## ZrTi₃CrMn₃Fe₄ (Cm)
r²SCAN results
incompressibility: 108 GPa